Calculated properties

Crystal  Symmetry  Theory  Largest atom-resolved magnetic moment [μB]  Spontaneous magnetization [T]  Magnitude of the spin polarization at the Fermi level [%]  Magnetic energy difference ΔE = E_other − EFM (lowest-energy other order) [meV per magnetic atom]
PtGaO4  No. 109  r²SCAN  0.30  0.19  93  18